DFT results

[RPBE] As_2O≡Ga• centre near the interface of Al2O3 on Ga-terminated GaAs(001), 0.5 Å into the GaAs from interface 2, the lower cation-terminated (001) face of GaAs against Al2O3, total charge 0, reaction: Ga• + H2O → Ga-OH + H (remark: one path at one site in one model; the released atom ends up bonded, not free; the products have a lower arrangement; not checked against measurements): energy of the final state relative to the neutral dangling bond alone and H2O in the gas = 0.97 eV
[LAK on r2SCAN geometries] amorphous In-Ga oxide (In:Ga = 2:1), O atom (bonded to 3 In and 1 Ga; 3.02 Å from the defect) at an O vacancy holding two H (charge 0; as two H on metals; the missing O was bonded to 4 In; nearest metals In at 2.1 Å, In at 2.2 Å, In at 2.6 Å, In at 2.6 Å and In at 3.5 Å) (remark: such values missed their lab check; a learned potential made the glass): quadrupole coupling C_Q of ¹⁷O = -3.65 MHz
[ωB97M-V/SMD//B3LYP-D4 with no outer waters] [Ni(HO2)2(H2O)4] (solvent: water), octahedral, triplet, ligand bound by 2 O, protonated at O ×2; ligand, in any protonation state: peroxide: HOMO energy = -8.595 eV, LUMO energy (may be a diffuse state) = 0.682 eV, continuum solvation energy = -177.5 kJ/mol, dipole moment = 6.08 D
[r2SCAN+rVV10] HfI4 molecule adsorbed on an amorphous Si2N2O surface bearing 1.7 NH2, 3.4 OH and 3.4 NH per square nanometer, intact molecule, surface coverage 0.85 nm^-2 (remark: one small patch, and a learned potential made the glass; the surface is metastable, as it has a lower form; a bond of the surface opens): deformation energy of the surface = 1.39 eV, deformation energy of the adsorbate = 0.83 eV, interaction energy of the deformed adsorbate and surface = -3.84 eV, nonlocal dispersion term of the adsorption energy = -0.56 eV, zero-point energy change on adsorption = 0.01 eV, highest harmonic wavenumber of the adsorbate = 189 cm-1
[ωB97M-V//ωB97X-D3(BJ)] the gas-phase dissociative ionization e⁻ + OsOF4 → OsF4 + O⁺ + 2 e⁻ (remark: not checked against measurements; a ground state's spin is unsure): thermochemical threshold energy at 0 K = 18.35 eV
[HSE06//r2SCAN+rVV10] AlN(0001), with NH2 on three in four of the top Al atoms and NH3 on the rest, after replacing 3.0 NH2 per nm² by F, reaction NH2(surface) + 1/2 F2(g) → F(surface) + 1/2 N2(g) + H2(g), 1.00 nm² cell (remark: not checked against measurements; the polar slab has an unscreened field): mean reaction energy (from zero up to this coverage) = -3.48 eV
[HSE06 on r2SCAN geometries] amorphous SiO2 with 2.1 OSiMe3 and 2.1 OH per nm², recoil ejection of H from the surface, outermost H coordinated to 1 C of the surface, kicked straight out along the normal, lateral cell area 1.45 nm², 0 K (remark: not checked against measurements; a learned potential made the glass): frozen-atom removal energy (to take neutral H far away with every atom frozen) = 4.88 eV
[r2SCAN+rVV10] amorphous Si4O5N2, reaction Si-N + H2O → Si-OH + H-N of one molecule with one Si-N bond, at one 1.76 Å bond picked as typical, with the attacked Si bonded to 3 O and 1 N, and the leaving N to 3 Si at angles of 111° and 119° to the bond (remark: not checked against measurements; a learned potential made the glass): energy of the molecule beside the bond before it reacts (relative to the free gas and the empty glass) = -0.39 eV